Computed values

At the DFT (PBEsol) level, MnRh2Ge4 in P4/mmm shows a density of states within about 0.4 eV of the Fermi level of 0.567 states/eV per atom and a highest zone-centre vibration of the computed cell of 246.5 cm⁻¹.